First-principles data

1. rhombohedral LiCu3Se3 (R-3m, no. 166): DFT (r2SCAN) net spin moment 0.00 Bohr magnetons per atom
2. monoclinic K8Ni2Mo3O16 (C2, no. 5): r2SCAN+U (remark: the magnetic order is undecided) net spin moment 0.07 Bohr magnetons per atom